First-principles data

With optB88-vdW on rev-vdW-DF2 geometries, we obtain for an ordered monolayer of the amine C4H11N (R-NH2 → RNH2*, R = butyl) on clean Nb(110) (areal density 4.34 nm⁻², 1-molecule supercell) (remark: this kind of calculation missed its lab check; such changes were mostly too negative; noisy by about 0.05 eV) a work function change upon coating of -2.48 eV.